First-principles data

DFT-HSE06 gives Cd6Ni in R-3 a lowest ω_opt(Γ) (< 0 if imaginary) of 62.82 cm⁻¹. PET-OMat-S (machine-learned potential) predicts that WSi7C8 in P3m1 has a lowest ω_opt(Γ) (< 0 if imaginary) of 59.31 cm⁻¹. PET-OMAD-S (machine-learned potential) predicts that YAlN2 in C2/m has a lowest ω_opt(Γ) (< 0 if imaginary) of -233.7 cm⁻¹. rVV10 predicts that C6H12N2S4 in P-1 (at 1 gigapascals) has a lowest ω_opt(Γ) (< 0 if imaginary) of 75.93 cm⁻¹. SevenNet-l3i5 (machine-learned potential) predicts that W5CoRu5Pt in Imm2 has a lowest ω_opt(Γ) (< 0 if imaginary) of 40.25 cm⁻¹. DFT-PBEsol gives FeCo2Zn in Fm-3m a lowest ω_opt(Γ) (< 0 if imaginary) of 219.8 cm⁻¹. DFT-r2SCAN predicts that ScAsS4 in I-4 has a lowest ω_opt(Γ) (< 0 if imaginary) of 79.06 cm⁻¹. BEEF-vdW gives MgCd3Po4 in P-43m a lowest ω_opt(Γ) (< 0 if imaginary) of 25.85 cm⁻¹. DFT-r2SCAN gives L12 PtCo3 a lowest ω_opt(Γ) (< 0 if imaginary) of 127.3 cm⁻¹. MACE-MPA-0 (machine-learned potential) predicts that Sr2RuAlSe6 in Fm-3m has a lowest ω_opt(Γ) (< 0 if imaginary) of -94.33 cm⁻¹. BEEF-vdW predicts that TlAuSe in P4/nmm (remark: doubtful: it relaxed to a cell whose proportions differ from the given one's by over 8%) has a lowest ω_opt(Γ) (< 0 if imaginary) of -67.39 cm⁻¹. r2SCAN+rVV10 predicts that C5FeS5 in C2/c (at 6 gigapascals) has a lowest ω_opt(Γ) (< 0 if imaginary) of 32.02 cm⁻¹. PET-OMat-S (machine-learned potential) gives CoMoIrRh in Pmmm a lowest ω_opt(Γ) (< 0 if imaginary) of 97.49 cm⁻¹. DFT-PBEsol gives Sc4Ag2NiAl in R-3m a lowest ω_opt(Γ) (< 0 if imaginary) of 47.85 cm⁻¹. PET-OMat-S (machine-learned potential) gives In3Ga2P2Bi3 in R3m a lowest ω_opt(Γ) (< 0 if imaginary) of 19.78 cm⁻¹. MACE-MPA-0+D3(BJ) (machine-learned potential) predicts that Ag2CdSnSe3Te in Cm has a lowest ω_opt(Γ) (< 0 if imaginary) of 24.60 cm⁻¹.